| Formula | System | Method | Remark | Indium-115 quadrupolar coupling C_Q [MHz] |
|---|---|---|---|---|
| amorphous InGaO_x (In/Ga = 2/1) | In atom (bonded to 6 O; to 7 O without the defect; 2.43 Å from the defect) at an O vacancy holding one H (charge +1; as H on metal; the missing O was bonded to 2 In and 2 Ga; nearest metals Ga at 1.8 Å, In at 2.2 Å, Ga at 2.3 Å, In at 2.4 Å and Ga at 3.4 Å) | LAK on r²SCAN geometries | such values missed their lab check, which had only other elements; a learned potential made the glass; the structure isn't a minimum in HSE06 | -271 |
| amorphous In-Zn oxide (In:Zn = 5:1) | In atom (bonded to 5 O; 3.45 Å from the defect) at interstitial H (charge +1; as a hydroxyl; nearest metals In at 2.6 Å, In at 2.6 Å, In at 2.6 Å, In at 2.8 Å and In at 3.4 Å) | LAK on r²SCAN geometries | such values missed their lab check, which had only other elements; a learned potential made the glass | 177 |